Calculated properties

the Σ3 (110) twist grain boundary in diamond-cubic Si was studied in r²SCAN, where its maximum interstitial hole radius (hole center to nearest nucleus) equals 2.67 Å.

the Σ11(332)[1$\bar{1}$0] symmetric tilt GB in fcc Al was studied in r²SCAN, where its maximum interstitial hole radius (hole center to nearest nucleus) equals 2.29 Å.

the symmetric Σ9 [1$\bar{1}$0] tilt grain boundary with (221) boundary plane in fcc Ag was studied in r²SCAN, where its maximum interstitial hole radius (hole center to nearest nucleus) equals 2.25 Å.

the (31$\bar{4}$1) twin boundary of TaN in its WC-type structure was studied in r²SCAN, where its maximum interstitial hole radius (hole center to nearest nucleus) equals 2.15 Å.

Within r²SCAN, the Σ29 (520)[001] symmetric tilt grain boundary in fluorite CoSi2 (remark: may include another fault beside the boundary; a lower structure may exist) is found to have a maximum interstitial hole radius (hole center to nearest nucleus) of 2.42 Å.

Within r²SCAN, the asymmetric Σ3 (22$\bar{1}$)/(001) tilt boundary about [1$\bar{1}$0] in rock-salt-structured TaC is found to have a maximum interstitial hole radius (hole center to nearest nucleus) of 1.95 Å.

the stacking fault on (1 1 0) with displacement vector 1/4[1 -1 1] in C11b MoSi2 was studied in r²SCAN, where its distance from the center of the largest interstitial hole to the nearest nucleus equals 1.74 Å.

the Σ17 (223) symmetric tilt GB about [1$\bar{1}$0] in CsCl-type RhAl was studied in r²SCAN, where its maximum interstitial hole radius (hole center to nearest nucleus) equals 2.20 Å.

the (21$\bar{3}$3) twin boundary in hcp Ti was studied in r²SCAN (remark: r2SCAN puts another bulk phase lower; a lower structure may exist; may depend on the cell's size; the boundary is a wide layer), where its maximum interstitial hole radius (hole center to nearest nucleus) equals 2.06 Å.

the Σ57 (871)[-111] symmetric tilt grain boundary in bcc W was studied in r²SCAN, where its maximum interstitial hole radius (hole center to nearest nucleus) equals 2.05 Å.

Within r²SCAN, the Σ65 (810)[001] symmetric tilt grain boundary in fcc Rh is found to have a maximum interstitial hole radius (hole center to nearest nucleus) of 2.33 Å.

the asymmetric 48.9° grain boundary (1 -4 0)/(-10 -2 7) (Σ51) in CsCl-type OsAl was studied in r²SCAN (remark: a lower structure may exist), where its distance from the center of the largest interstitial hole to the nearest nucleus equals 2.27 Å.

Within r²SCAN, the Σ99 (7 7 10)[1-10] symmetric tilt grain boundary in bcc Mo is found to have a maximum interstitial hole radius (hole center to nearest nucleus) of 2.10 Å.

Within r²SCAN, the asymmetric 50° grain boundary (-3 0 1)/(-5 -1 8) in C11b WSi2 (remark: a lower structure may exist) is found to have a distance from the center of the largest interstitial hole to the nearest nucleus of 2.38 Å.

the Σ3 asymmetric [1$\bar{1}$0] tilt GB with boundary planes (441) and (225) in CsCl-type NiAl was studied in r²SCAN (remark: a lower structure may exist), where its maximum interstitial hole radius (hole center to nearest nucleus) equals 2.00 Å.

Within r²SCAN, the (032) twin interface in TiSi$_2$ (C54 structure) (with a the shortest axis and c the longest) is found to have a maximum interstitial hole radius (hole center to nearest nucleus) of 2.05 Å.